When Ag on Si's site in 3C-SiC in F-43m (3C polytype, charge -2, spin 1/2, about C3v symmetry, nucleus: Si with 4 C at 1.87 to 1.89 Å, 4.6 Å from the atom with the most spin, mean of 3 alike) is calculated with DD-PBE0 on HSE06 geometries (remark: the isotropic part lacks core polarization), the ²⁹Si Fermi contact term is -2.77 MHz and the ²⁹Si anisotropic HFCC A_aniso (A∥ = A_iso + 2A_aniso) is -0.81 MHz.
When a Ta-for-Si substitution in zinc-blende Si0.5Ge0.5 (an ordered alloy, charge 0, spin 1/2, about D2d symmetry, nucleus: Si with 4 Ge at 2.39 to 2.40 Å, 7.87 Å from the atom with the most spin, mean of 8 alike) is calculated with PBEsol on HSE06 geometries (remark: the isotropic part lacks core polarization), the ²⁹Si Fermi contact term is -3.34 MHz and the ²⁹Si anisotropic HFCC A_aniso (A∥ = A_iso + 2A_aniso) is 0.13 MHz.
When interstitial Rh in β-Si3N4 in P63/m (charge +2, spin 1/2, about Ci symmetry, nucleus: Si with 4 N at 1.72 to 1.76 Å, 3.5 Å from the atom with the most spin, mean of 2 alike) is calculated with DFT-HSE06 (remark: the isotropic part lacks core polarization), the ²⁹Si Fermi contact term is 3.54 MHz and the ²⁹Si anisotropic HFCC A_aniso (A∥ = A_iso + 2A_aniso) is -0.34 MHz.
When Be at an interstitial site in Si (charge +1, spin 1/2, about D3d symmetry, nucleus: Si with 4 Si at 2.35 to 2.36 Å, 5.25 Å from the atom with the most spin, mean of 6 alike) is calculated with r2SCAN on HSE06 geometries (remark: the isotropic part lacks core polarization), the ²⁹Si Fermi contact term is -9.46 MHz and the ²⁹Si anisotropic HFCC A_aniso (A∥ = A_iso + 2A_aniso) is -0.32 MHz.
We ran DFT-HSE06 on P on Si's site next to Y on Hf's site in HfSiO4 in I41/amd (charge +1, spin 1/2, about Cs symmetry, nucleus: Si with 4 O at 1.59 to 1.69 Å, 1.69 Å from the atom with the most spin) (remark: the isotropic part lacks core polarization) and found that its ²⁹Si Fermi contact term is 27.5 MHz and its ²⁹Si anisotropic HFCC A_aniso (A∥ = A_iso + 2A_aniso) is 1.05 MHz.
When the Na–Zr complex (Na_i–Zr_Si) in α-quartz SiO2 in P3221, No. 154 (charge 0, spin 1/2, about C1 symmetry, nucleus: Si with 4 O at 1.58 to 1.63 Å, 3.32 Å from the atom with the most spin) is calculated with r2SCAN on HSE06 geometries (remark: this charge is never the stable one; the isotropic part lacks core polarization), the ²⁹Si Fermi contact term is -5.55 MHz and the ²⁹Si anisotropic HFCC A_aniso (A∥ = A_iso + 2A_aniso) is -0.66 MHz.
We ran r2SCAN on HSE06 geometries on the B–Al complex (B_Si–Al_Si) in sinoite (Si2N2O) (charge -1, spin 1/2, about C1 symmetry, nucleus: Si with 1 O at 1.61 Å and 3 N at 1.74 Å, 4.0 Å from the atom with the most spin) (remark: the isotropic part lacks core polarization) and found that its ²⁹Si Fermi contact term is -4.93 MHz and its ²⁹Si anisotropic HFCC A_aniso (A∥ = A_iso + 2A_aniso) is -0.95 MHz.
We ran DD-PBE0 on HSE06 geometries on the Si–Ga complex (Si_Ge–Ga_Ge) in argutite (GeO2) (charge 0, spin 1/2, about Cs symmetry, nucleus: Si with 6 O at 1.74 to 1.84 Å, part of the defect, 1.84 Å from the atom with the most spin) (remark: the isotropic part lacks core polarization) and found that its ²⁹Si Fermi contact term is 19.5 MHz and its ²⁹Si anisotropic HFCC A_aniso (A∥ = A_iso + 2A_aniso) is -0.49 MHz.